DFT results

PET-MAD-S 1.6 (machine-learned potential) gives Ba2RhPdGa in P4/nmm (remark: without LO-TO splitting) a maximum zone-center phonon frequency (no LO-TO splitting) of 224 1/cm.
Stillinger-Weber (force field) predicts that ordered Cd0.6Hg0.4S0.4Te0.6 in R3m (remark: without LO-TO splitting) has a maximum zone-center phonon frequency (no LO-TO splitting) of 342 1/cm.
MACE-MPA-0 (machine-learned potential) predicts that BaLaPd2Sb2 in P-3m1 (remark: without LO-TO splitting) has a maximum zone-center phonon frequency (no LO-TO splitting) of 154 1/cm.
PET-OMat-S+D3(BJ) (machine-learned potential) gives Ti2Pt2GaSb in I-42d (remark: without LO-TO splitting) a maximum zone-center phonon frequency (no LO-TO splitting) of 294 1/cm.
MACE-MPA-0 (machine-learned potential) gives Cr4Fe in C2/m (remark: without LO-TO splitting) a maximum zone-center phonon frequency (no LO-TO splitting) of 277 1/cm.
PET-OMat-S (machine-learned potential) predicts that YCo4Sn6 in I-42m (remark: without LO-TO splitting) has a maximum zone-center phonon frequency (no LO-TO splitting) of 259 1/cm.
PET-OMat-S (machine-learned potential) gives Hf2TaNi in P4/mmm (remark: without LO-TO splitting) a maximum zone-center phonon frequency (no LO-TO splitting) of 162 1/cm.
PET-MAD-S 1.6 (machine-learned potential) gives ordered Mg0.4Zn0.6Se in I-4m2 (remark: without LO-TO splitting) a maximum zone-center phonon frequency (no LO-TO splitting) of 346 1/cm.